Calculated properties

According to r2SCAN on HSE06 geometries, the Ga(Si)–S(O) center in low quartz (silica) (spin-1/2 center with charge 0 and roughly C1 symmetry) has a total net spin on gallium atoms of -0.01 electrons, a total net spin on oxygen atoms of 0.20 electrons, a total net spin on sulfur atoms of 0.80 electrons and a total net spin on silicon atoms of 0.00 electrons.
According to r2SCAN on HSE06 geometries, Ge on Ga's site next to Ti on Ga's site in β-Ga2O3 (C2/m) (charge +1, spin 1/2, on the Ga site with 4 O at a mean 1.84 Å and the Ga site with 6 O at a mean 2.00 Å, about C1 symmetry) has a total net spin on gallium atoms of 0.03 electrons, a total net spin on germanium atoms of 0.01 electrons, a total net spin on oxygen atoms of 0.08 electrons and a total net spin on titanium atoms of 0.89 electrons.
According to r2SCAN on HSE06 geometries, the Mn(Ga)–V(Ga) center in wurtzite gallium nitride (P6₃mc) (charge state -2, total spin 3/2, point group approx. Cs) (remark: may be spin-contaminated) has a total net spin on gallium atoms of 0.12 electrons, a total net spin on manganese atoms of 3.00 electrons and a total net spin on nitrogen atoms of -0.12 electrons.
According to DD-PBE0 on HSE06 geometries, the N(P)–Hᵢ center in zinc-blende gallium phosphide (F-43m) (S = 1/2 center, net charge 0, symmetry ~C3v) has a total net spin on gallium atoms of 0.46 electrons, a total net spin on hydrogen atoms of 0.20 electrons, a total net spin on nitrogen atoms of 0.08 electrons and a total net spin on phosphorus atoms of 0.26 electrons.
At the r2SCAN on HSE06 geometries level, Ga on Hf's site next to N on O's site in HfZrO4 (Pc) (polar orthorhombic phase, Hf and Zr in alternate (001) planes, charge -1, spin 1/2, on the O site with 2 Hf and 1 Zr at a mean 2.11 Å, about C1 symmetry) (remark: this charge is never the stable one) shows a total net spin on gallium atoms of -0.01 electrons, a total net spin on hafnium atoms of -0.01 electrons, a total net spin on nitrogen atoms of 0.86 electrons, a total net spin on oxygen atoms of 0.16 electrons and a total net spin on zirconium atoms of -0.01 electrons.
At the PBEsol on HSE06 geometries level, the Mg(Zn)–W(In) center in IGZO (P2/m) (row-ordered Ga/Zn, charge state +2, S = 1/2, In site with 6 O neighbors at an average distance of 2.19 Å, approximately C1 symmetry) (remark: sensitive to the k-mesh) shows a total net spin on gallium atoms of 0.01 electrons, a total net spin on indium atoms of 0.07 electrons, a total net spin on magnesium atoms of 0.00 electrons, a total net spin on oxygen atoms of 0.26 electrons, a total net spin on tungsten atoms of 0.65 electrons and a total net spin on zinc atoms of 0.01 electrons.